First-principles data

Q: What does PBEsol give for a Ti₄CN(100) slab (I-4m2, tetragonal) (8.3 Å thick film)?
A: The workfunction is 3.55 eV.

Q: What does HSE06 give for an ultrathin sheet of In₂SeS (P3m1, trigonal) (1 ML)?
A: The computed smallest valence-to-conduction band gap at the same k-point is 2.703 eV.

Task: estimate the r²SCAN result for Ru₃IrO₈ (P2/m, monoclinic) (remark: doubtful: it includes the strain energy of another functional's geometry).
Answer: formation enthalpy -1.12 eV atom⁻¹

Q: What does SevenNet-0 (machine-learned potential) give for RuCoSi₂ (P2₁, monoclinic)?
A: The lowest zone-center optical phonon frequency (negative if imaginary) is 106.0 cm⁻¹.